Formula	Case	Theory	B-F Wiberg bond order (bond to the leaving group)	Partial charge on the central B from IAO population analysis [e]	IAO charge q(F) of the leaving atom [e]	Wiberg bond order of the B–O bond being formed
transition state in the aqueous cleavage of the B-F bond of [BF3-F]⁻ by water (helped by HF)	3 further explicit waters, etchant at 1 mol/L, direct path with no adduct; at this point: B-O forms, B-F breaks and 3 H transfers	ωB97M-V/SMD//B3LYP-D4	0.15	1.15	-0.59	0.14